DFT results

Compound	Space group	Method	Result
Tl4OsO5	I4	HSE06 with spin-orbit coupling	fraction of the CBM spin texture along a single axis (HSE06) 99 %; HSE06 spin-splitting energy ΔE at the CBM 120 meV; HSE06 band-gap energy (SOC included) 1.25 eV; HSE06 spin splitting at the valence band maximum 108 meV; linear spin-splitting coefficient at the conduction band minimum (HSE06) 0.61 eV Å; overall single-axis fraction of the CBM spin texture (HSE06) 40 %
SnGeTeS	R3m	HSE06 with spin-orbit coupling	fraction of the CBM spin texture along a single axis (HSE06) 65 %; HSE06 spin-splitting energy ΔE at the CBM 47 meV; HSE06 band-gap energy (SOC included) 0.46 eV; uniaxial share of the spin texture around the valence band maximum, calculated with HSE06 50 %; HSE06 spin splitting at the valence band maximum 261 meV; linear-in-k spin-splitting parameter of the valence band edge from HSE06 1.67 eV Å
BiHg4Sr4K8Sb3As4	Pm	HSE06 with spin-orbit coupling	fraction of the CBM spin texture along a single axis (HSE06) 99 %; HSE06 spin-splitting energy ΔE at the CBM 74 meV; HSE06 band-gap energy (SOC included) 0.28 eV; HSE06 spin splitting at the valence band maximum 69 meV; HSE06 valence-band-edge Rashba constant 2.29 eV Å; linear spin-splitting coefficient at the conduction band minimum (HSE06) 2.50 eV Å
BiTlO2	Cm	HSE06 with spin-orbit coupling	fraction of the CBM spin texture along a single axis (HSE06) 94 %; HSE06 spin-splitting energy ΔE at the CBM 129 meV; HSE06 band-gap energy (SOC included) 0.81 eV; HSE06 spin splitting at the valence band maximum 71 meV; linear spin-splitting coefficient at the conduction band minimum (HSE06) 1.50 eV Å; overall single-axis fraction of the CBM spin texture (HSE06) 93 %